Simulation summary

Formula & Symmetry & Case & Method & Result \\
\hline
SrLaRh4 & F-43m & - & r2SCAN & average Bader volume of Sr 16.0 Å^3; average Bader volume of La 20.1 Å^3; average Bader volume of Rh 19.2 Å^3 \\
Lu3CdN & Pm-3m & - & r2SCAN & reflection dip wavelength λ_dip 400 nm; dip reflectance 43 % \\
Ta2Cr3Ga & R-3m & - & r2SCAN & Fermi-level DOS including spin-orbit effects 0.60 per eV per atom \\
Na2YInBr6 & R3 & - & r2SCAN+rVV10 shifted to the HSE06 gap & static index of refraction (electronic only) 1.89; high-frequency relative permittivity 3.56; refractive index n (λ = 589 nm) 1.95; Δn (long-wavelength limit) 0.010; birefringence Δn at 589 nm 0.009; constringence 18 \\
MgCd3(SeO3)4 & P-1 & - & r2SCAN & energy separation between the two highest valence bands 0.00 eV \\
ordered RhSb0.5As0.5 & P2_1/m & - & r2SCAN & formation energy -0.50 eV/atom \\
C11H9Cl2N3O5 & P-1 & - & r2SCAN + spin-orbit coupling & spin-orbit-induced spin splitting in the valence band 0.00 meV; valence-band spin-splitting coefficient α 0.00 eV Å; spin-splitting energy ΔE (CB) 0.00 meV; SOC-induced spin-splitting parameter α (conduction band) 0.00 eV Å \\
Zr2TiIr9 & P4/mmm & 193Ir nuclear gamma resonance (NGR) spectrum & r2SCAN & mean isomer shift δ with respect to metallic iridium 0.65 mm/s \\